Computed values

r²SCAN run on ScMnAu4 (P4/mmm), (210) facet finished: surface energy = 1.31 J/m²
r²SCAN run on Sr3SnO4 (I-43m) finished: net moment = 0.00 μB per atom
r²SCAN run on MgTa2O5 (C2/m) (remark: the magnetic order is undecided) finished: largest atomic moment = 0.14 μB, magnetisation = 0.13 T, size of the spin polarisation at Fermi level = 55 %
r²SCAN run on YW4B (P2_1/m) finished: density = 13.96 g/cm³, energy above competing phases = 35 meV/atom, cohesive energy = 7.16 eV/atom, states at Fermi level = 0.38 per eV per atom
HSE06 run on Sr3PbPoTe3 (Pm-3m) finished: computed least direct gap = 1.86 eV
r²SCAN run on Ti2Nb3C (I4/mmm) finished: energy of formation = -0.13 eV per atom
r²SCAN+U run on CoFe2In3AlO10 (R3m) finished: lead of parallel spins over the best other order = -152 meV per magnetic atom
HSE06 run on chalcopyrite BeSiAs2 finished: computed least direct gap = 1.66 eV
PBEsol+DMFT at 600 K with a fixed double counting, paramagnetic run on Mg2NiTi5N8 (C2/m) finished: paramagnet's gap by DMFT = 0.0 eV, mass enhancement by DMFT = 2.14, electronic heat capacity coefficient γ by DMFT, per formula unit = 45.4 mJ/(mol K²), largest instantaneous local moment along one axis by DMFT = 1.58 μB, paramagnet's largest lasting local moment along one axis by DMFT = 1.43 μB
r²SCAN run on Cd2Zn3Se5 (I-4m2) finished: shear modulus = 22 GPa, Young's modulus = 59 GPa
r²SCAN run on TaRu7 (P-6m2) finished: volume = 14.0 Å³ per atom
r²SCAN run on Zr5C4Sb (P63/mmc) finished: bulk modulus = 185 GPa